Calculated properties

Crystal & Space group & System & Theory & Remark & Result \\
\hline
ZnInGaO4 & R3m & Y on Zn's site, ordered model, charge +1, no free-carrier scattering, 1e20 defects/cm³, averaged over directions & r2SCAN + T-matrix and Boltzmann transport & this method missed its lab check on dopants that give free carriers; the defect's scattering is probably a little low; the real, disordered material conducts heat much less well & LTC at 300 K with the defect modelled solely by changes in interatomic force constants 21.1 W/m·K \\
3C-SiC & F-43m & vacancy on Si's site, charge +2, no free-carrier scattering, 1e20 defects/cm³ & PBEsol (partly with r2SCAN force constants) + T-matrix and Boltzmann transport & the same calculation in r2SCAN missed its lab check on dopants that give free carriers; the defect's scattering is probably a little low; may not be converged in the phonon mesh; the change in the bonds probably reaches beyond the atoms calculated; rough, as its electronic state depends on the k-points; a lower structure may have been missed; this charge state may not be the stable one; sensitive to a small gap between the defect's levels & lattice contribution to thermal conductivity at 300 K including boundary scattering with Lb = 20 nm 25.9 W/m·K; lattice contribution to thermal conductivity at 300 K including boundary scattering with Lb = 100 nm 50.0 W/m·K; lattice contribution to thermal conductivity at 300 K including boundary scattering with Lb = 1000 nm 80.4 W/m·K \\
cubic InP & F-43m, #216 & substitutional lithium on the indium site (LiIn), q = -2, defect density 1×10²⁰ cm⁻³, without phonon-carrier scattering & HSE06 (partly with r2SCAN force constants) + T-matrix and Boltzmann transport & the same calculation in r2SCAN missed its lab check on dopants that give free carriers; the defect's scattering is probably a little low; the change in the bonds probably reaches beyond the atoms calculated & lattice contribution to thermal conductivity at 300 K including boundary scattering with Lb = 20 nm 3.55 W/m·K; lattice contribution to thermal conductivity at 300 K including boundary scattering with Lb = 100 nm 7.29 W/m·K; lattice contribution to thermal conductivity at 300 K including boundary scattering with Lb = 1000 nm 14.2 W/m·K \\
wurtzite BeO & P6_3mc, #186 & substitutional hydrogen on the oxygen site (HO), q = +1, defect density 1×10²⁰ cm⁻³, without phonon-carrier scattering & HSE06 (partly with r2SCAN force constants) + T-matrix and Boltzmann transport & the same calculation in r2SCAN missed its lab check on dopants that give free carriers; the defect's scattering is probably a little low & 300 K lattice thermal conductivity k⊥c 204 W/m·K; c-axis lattice thermal conductivity κL at 300 K 204 W/m·K \\
β-Ga2O3 & - & substitutional arsenic on the gallium site (AsGa), Ga_oct site, charge state +2, scattering by free carriers not included, isotropic average & HSE06 (partly with r2SCAN force constants) + T-matrix and Boltzmann transport & the same calculation in r2SCAN missed its lab check on dopants that give free carriers; the defect's scattering is probably a little low & lattice thermal conductivity κL (300 K, 1e17 defects/cm³) 16.2 W/m·K; lattice thermal conductivity κL (300 K, 1e18 defects/cm³) 16.2 W/m·K; κph (T = 300 K, n_def = 1 × 10¹⁹ cm⁻³) 16.1 W/m·K; κph (T = 300 K, N_def = 1 × 10²⁰ cm⁻³) 15.0 W/m·K; κph (T = 300 K, n_def = 1 × 10²¹ cm⁻³) 10.6 W/m·K \\
zincblende Ge0.5Si0.5 & - & substitutional magnesium on the germanium site (MgGe), ordered supercell, q = 0, 2 unpaired spins, defect density 1e20 cm⁻³ & HSE06 (partly with r2SCAN force constants) + T-matrix and Boltzmann transport & the same calculation in r2SCAN missed its lab check; leaves out scattering by the defect's spin or reorientation; the change in the bonds probably reaches beyond the atoms calculated; rough, as its electronic state depends on the k-points; the real, disordered material conducts heat much less well & lattice contribution to thermal conductivity at 300 K including boundary scattering with Lb = 20 nm 7.68 W/m·K; lattice contribution to thermal conductivity at 300 K including boundary scattering with Lb = 100 nm 15.1 W/m·K; lattice contribution to thermal conductivity at 300 K including boundary scattering with Lb = 1000 nm 26.0 W/m·K \\
2H-AlN & - & substitutional chlorine on the nitrogen site (ClN), q = +2, defect density 1×10²⁰ cm⁻³, without phonon-carrier scattering & PBEsol (partly with r2SCAN force constants) + T-matrix and Boltzmann transport & the same calculation in r2SCAN missed its lab check on dopants that give free carriers; the defect's scattering is probably a little low & 300 K lattice thermal conductivity k⊥c 153 W/m·K; c-axis lattice thermal conductivity κL at 300 K 144 W/m·K \\
cubic BN & - & substitutional iron on the boron site (FeB), defect charge +1, carrier-phonon scattering not included & PBEsol (partly with r2SCAN force constants) + T-matrix and Boltzmann transport & the same calculation in r2SCAN missed its lab check on dopants that give free carriers; the defect's scattering is probably a little low; from a small supercell, whose images affect the defect strongly & lattice thermal conductivity κL (300 K, 1e17 defects/cm³) 864 W/m·K; lattice thermal conductivity κL (300 K, 1e18 defects/cm³) 834 W/m·K; κph (T = 300 K, n_def = 1 × 10¹⁹ cm⁻³) 693 W/m·K; κph (T = 300 K, N_def = 1 × 10²⁰ cm⁻³) 382 W/m·K; κph (T = 300 K, n_def = 1 × 10²¹ cm⁻³) 126 W/m·K \\
cubic BAs & F-43m, #216 & substitutional antimony on the boron site (SbB), charge state +1, 1 unpaired electron, free-carrier scattering neglected & r2SCAN + T-matrix and Boltzmann transport & this method missed its lab check on dopants that give free carriers; leaves out scattering by the defect's spin or reorientation; rough, as it's largely extrapolated to long waves & κph (T = 300 K, n_def = 1 × 10²¹ cm⁻³) 26.5 W/m·K \\
α-GaN & - & substitutional tin on the gallium site (SnGa), q = +1, without phonon-carrier scattering, orientational average & PBEsol (partly with r2SCAN force constants) + T-matrix and Boltzmann transport & the same calculation in r2SCAN missed its lab check on dopants that give free carriers; the defect's scattering is probably a little low & lattice thermal conductivity κL (300 K, 1e17 defects/cm³) 224 W/m·K; lattice thermal conductivity κL (300 K, 1e18 defects/cm³) 223 W/m·K; κph (T = 300 K, n_def = 1 × 10¹⁹ cm⁻³) 211 W/m·K; κph (T = 300 K, N_def = 1 × 10²⁰ cm⁻³) 152 W/m·K; κph (T = 300 K, n_def = 1 × 10²¹ cm⁻³) 66.2 W/m·K \\
zincblende GaSb & - & substitutional boron on the gallium site (BGa), 1 × 10²⁰ neutral defects per cubic centimeter & PBEsol (partly with r2SCAN force constants) + T-matrix and Boltzmann transport & the same calculation in r2SCAN missed its lab check; the host's gap nearly or wholly closes in this functional & lattice contribution to thermal conductivity at 300 K including boundary scattering with Lb = 20 nm 3.37 W/m·K; lattice contribution to thermal conductivity at 300 K including boundary scattering with Lb = 100 nm 6.79 W/m·K; lattice contribution to thermal conductivity at 300 K including boundary scattering with Lb = 1000 nm 13.3 W/m·K \\
cubic diamond (C) & - & fluorine at an interstitial site (F_i), q = +1, defect density 1×10²⁰ cm⁻³, without phonon-carrier scattering & PBEsol (partly with r2SCAN force constants) + T-matrix and Boltzmann transport & the same calculation in r2SCAN missed its lab check on dopants that give free carriers; from a small supercell, whose images affect the defect strongly; rough, as an atom is too loosely held to be harmonic & lattice contribution to thermal conductivity at 300 K including boundary scattering with Lb = 20 nm 67.7 W/m·K; lattice contribution to thermal conductivity at 300 K including boundary scattering with Lb = 100 nm 202 W/m·K; lattice contribution to thermal conductivity at 300 K including boundary scattering with Lb = 1000 nm 469 W/m·K \\
zincblende GaAs & - & substitutional carbon on the arsenic site (CAs), q = -1, defect density 1×10²⁰ cm⁻³, without phonon-carrier scattering & PBEsol (partly with r2SCAN force constants) + T-matrix and Boltzmann transport & the same calculation in r2SCAN missed its lab check on dopants that give free carriers; the defect's scattering is probably a little low & LTC at 300 K with the defect modelled solely by changes in interatomic force constants 28.7 W/m·K \\
sapphire (Al2O3) & - & substitutional selenium on the oxygen site (SeO), neutral defects, 1 × 10²⁰ cm⁻³, directionally averaged & PBEsol (partly with r2SCAN force constants) + T-matrix and Boltzmann transport & the same calculation in r2SCAN missed its lab check & κ_lat at 300 K with the defects modeled as pure mass disorder 30.1 W/m·K; LTC at 300 K with the defect modelled solely by changes in interatomic force constants 29.2 W/m·K \\
B1 MgO & - & substitutional bismuth on the magnesium site (BiMg), q = +1, defect density 1×10²⁰ cm⁻³, without phonon-carrier scattering & HSE06 (partly with r2SCAN force constants) + T-matrix and Boltzmann transport & the same calculation in r2SCAN missed its lab check on dopants that give free carriers; the defect's scattering is probably a little low & lattice contribution to thermal conductivity at 300 K including boundary scattering with Lb = 20 nm 15.0 W/m·K; lattice contribution to thermal conductivity at 300 K including boundary scattering with Lb = 100 nm 21.5 W/m·K; lattice contribution to thermal conductivity at 300 K including boundary scattering with Lb = 1000 nm 26.7 W/m·K \\
diamond-cubic Ge & Fd-3m & Au on Ge's site, charge -1, no free-carrier scattering, 1e20 defects/cm³ & r2SCAN + T-matrix and Boltzmann transport & this method missed its lab check on dopants that give free carriers; rough, as its electronic state depends on the k-points; sensitive to a small gap between the defect's levels & lattice contribution to thermal conductivity at 300 K including boundary scattering with Lb = 20 nm 5.69 W/m·K; lattice contribution to thermal conductivity at 300 K including boundary scattering with Lb = 100 nm 9.36 W/m·K; lattice contribution to thermal conductivity at 300 K including boundary scattering with Lb = 1000 nm 12.8 W/m·K \\